Computed values

the manganese iron germanide MnFe₅Ge₃ (P3̄1m, #162) was studied in r²SCAN, where its shear modulus μ equals 29 GPa and its Young's modulus equals 80 GPa.
Ca2LaSi4 (Immm) was studied in r²SCAN, where its shear modulus μ equals 50 GPa and its Young's modulus equals 121 GPa.
Within GGA-PBEsol, the (041) facet of intermetallic YNiAl₂ (Cmcm, #63) (without spin polarization) is found to have a surface energy σ of 1.62 J m-2.
Within r²SCAN+rVV10, the silver scandium selenide AgScSe₂ (R3m, #160) is found to have a net magnetic moment μ of 0.00 μB per atom.
CdZnS2 (P-4m2) was studied in DD-r²SCANH with spin-orbit coupling, where its theoretical electronic band gap equals 3.04 eV.
Within a search for surface states (r²SCAN), the zinc beryllium oxide ZnBeO₂ (I4̄2d, #122) (remark: may differ on a face or cut of like energy) is found to have a theoretical extent of unoccupied surface states into the band gap of 0.00 eV, a theoretical energy by which filled surface states extend into the bandgap of 0.10 eV and a theoretical total extent of surface states into the band gap of 0.10 eV.
The (010) facet of Al(SH)S (Cmc2₁, #36) was studied in r²SCAN+rVV10, where its surface energy σ equals 0.11 J m-2.
The (101̄3) facet of intermetallic V₂Mn₄Al₃ (P3̄m1, #164) was studied in r²SCAN, where its oxygen adsorption energy calculated with the r²SCAN functional equals -2.226 eV.
An interstitial fluorine atom (Fᵢ) in ordered Hf₀.₅Ti₀.₅O₂ (P2₁2₁2, #18) was studied in r²SCAN, against HSE06's band edges, where its EC − ED equals 2.32 eV, its deepest defect level measured from the nearest band edge equals 2.02 eV and its acceptor CTL w.r.t. VBM equals 2.02 eV.
Within r²SCAN, the (131) facet of barium copper oxide BaCu₃O₄ (Cmmm, #65) is found to have a surface energy σ of 0.85 J m-2.
Within HSE06, of the electrons alone, at long wavelengths, the barium lanthanum zinc oxide BaLa₂ZnO₅ (I4/mcm, #140) is found to have an optical anisotropy Δn of 0.021 and an optical refractive index of 2.040.
YCuOSe (P4/nmm) was studied in PBE0, where its net magnetic moment μ equals 0.00 μB per atom.